{"compound": "NiAu", "space_group": "P4/nmm", "method": "r2SCAN", "bulk modulus [GPa]": 170}
{"compound": "Ba2PdAl", "space_group": "R3m, No. 160", "method": "r²SCAN+rVV10", "bulk modulus [GPa]": 16}
{"compound": "La3Ni", "space_group": "Pnma, No. 62", "method": "r2SCAN", "bulk modulus [GPa]": 24}
{"compound": "Hf4PdAg", "space_group": "P4/mmm", "method": "PBEsol", "bulk modulus [GPa]": 136}
{"compound": "1T-HfSe2", "space_group": "P-3m1, No. 164", "method": "r²SCAN+D4", "bulk modulus [GPa]": 31}
{"compound": "CuGeAsSe", "space_group": "Pca21, No. 29", "method": "r²SCAN+rVV10", "bulk modulus [GPa]": 73}
{"compound": "FeNiCuGe2", "space_group": "Pmma, No. 51", "method": "r2SCAN", "bulk modulus [GPa]": 139}
{"compound": "orthorhombic LaInO3", "space_group": "Pnma, No. 62", "method": "r²SCAN+rVV10", "bulk modulus [GPa]": 164}